DFT results

| Compound | Symmetry | System | Theory | Result | observed |
|---|---|---|---|---|---|
| CaNi₁₀P₆ | Pnma, No. 62 | - | r²SCAN | theoretical energy band gap 0.0 eV | - |
| LuRhO3 | Pnma | - | HSE | theoretical energy band gap 2.8 eV | band gap = 2.2 eV (perovskite, approximate value) |
| L21-Ni₂TiAl(110) | - | - | the study of adsorption in the RPA (on RPBE's orbitals and structures) | RPA energy of atop CO relative to its most stable non-atop site 0.67 eV | - |
| Hf₅O₂N₅ | C2/m, No. 12 | Heᵢ | r²SCAN | ΔM_tot of the cell on adding one He atom 0.00 Bohr magnetons | - |
| BiTa₃O₉ | P2₁/m, No. 11 | v_Ta× | r²SCAN | vacancy-induced change in total magnetic moment 1 Bohr magnetons | - |
| Ti6AlSb | Pm-3 | (111) surface | r²SCAN | electron work function 3.7 eV | - |
| Ca3MoO6 | P21/c | - | r²SCAN | bulk modulus B0 130 GPa | - |
| Ta₃C | R3̄m, No. 166 | isolated N solute atom | r²SCAN | heat of solution of nitrogen on the carbon sublattice -3.16 eV; enthalpy of solution of N substituting for C at the solubility limit 0.01 eV; volume change per N atom substituting for C -1.4 Å³ | - |